Calculated properties

According to r²SCAN+rVV10, AlN with 4.17% cation-site Sb doping in the layered-hexagonal (h-BN-type) phase, layers held planar (stress-free, one quasi-random Al46Sb2N48 cell) has an average QTAIM atomic charge of Al of 2.52 e, an average QTAIM atomic charge of Sb of 1.62 e and an average QTAIM atomic charge of N of -2.49 e.
According to HISS, three-coordinate As bonded to three Si atoms in place of a dangling-bond C near the boundary between SiO2 and the ±(0001) faces of 4H-SiC (0.9 Å into the 4H-SiC from interface 2, the C face, (000-1), of 4H-SiC against SiO2) (remark: one site in one model; not checked against measurements) has a passivation reaction energy (negative if exothermic) exchanging atoms with grey As and graphite (Fermi level at mid-gap of 4H-SiC) of -0.49 eV.
According to ωB97M-V/SMD//B3LYP-D4, the first intermediate in the aqueous cleavage of the Si-O bond of Si(OSiH3)2(OH)-OH (a cluster model of SiO2) by H3PO4 with H3O⁺ (3 further explicit waters, etchant at 1 mol/L, its parts already together, associative path; at this point: adduct) has a WBI of the Si–O bond to the leaving group of 0.69, an IAO atomic charge at the Si centre of 1.89 e and a partial charge on the leaving oxygen from intrinsic atomic orbital analysis of -0.85 e.
According to rev-vdW-DF2, CH2C(CH)CH2 adspecies on the Al termination of NiAl(100) has a shortest adsorbate-to-substrate C–Al bond distance of 2.04 Å, an intramolecular C–H bond length of the adsorbed species of 1.10 Å and a r_max(C–C), adsorbate-internal bonds of 1.49 Å.